According to r2SCAN+rVV10, triclinic C9H11N3O2 in P-1, no. 2 has an electron eff. mass (28° off the (100) normal) of 8.2 m_0 and an electron effective mass at 12° from [110] of 18 m_0. According to r2SCAN+U, triclinic zinc indium vanadium oxide ZnIn2VO6 in P1, no. 1 has an electron effective mass at 12° from [1−10] of 2.0 m_0, an electron effective mass at 16° from [110] of 2.5 m_0 and an electron mass 17° off the ab-plane normal of 7.6 m_0. According to r²SCAN, triclinic rubidium cadmium plutonium oxide Rb2CdPu3O12 in P1, no. 1 has an electron effective mass at 14° from [1−10] of 2.1 m_0 and an electron effective mass at 15° from [10−1] of 9.1 m_0. At the r2SCAN+rVV10 level, K2MnZr2Te6 in C2/m shows an electron effective mass in a direction tilted 4 degrees from the a axis of 0.59 m_0, an electron effective mass along the b axis of 0.88 m_0 and an electron mass 4° off the ab-plane normal of 4.3 m_0. According to r²SCAN, monoclinic calcium protactinium scandium phosphide Ca2PaScP4 in P2/m, no. 10 has an electron effective mass at 3° from [101] of 0.28 m_0, an electron effective mass along the b axis of 0.33 m_0 and an electron effective mass at 4° from [10−1] of 1.6 m_0. At the r²SCAN level, trigonal potassium scandium vanadium oxide K3ScV2O8 in P-3m1, no. 164 shows a me* in the ab plane of 1.3 m_0 and an electron m* (∥ c) of 3.6 m_0. Experimentally, SiO2 (amorphous) has an electron mass of 0.5 m_e (film, tunnelling effective mass, thermally grown thin oxide, Fowler-Nordheim tunnelling). At the r²SCAN level, triclinic silica (SiO2) in P-1, no. 2 shows an electron effective mass along [100] of 0.60 m_0, an electron effective mass at 4° from [01−1] of 0.69 m_0 and an electron effective mass at 8° from [011] of 0.74 m_0. At the r2SCAN+rVV10 level, monoclinic cesium indium chloride CsIn4Cl5 in C2/m, no. 12 shows an electron effective mass along the b axis of 0.49 m_0, an electron effective mass in a direction tilted 2 degrees from the a axis of 0.81 m_0 and an electron mass 2° off the ab-plane normal of 1.6 m_0.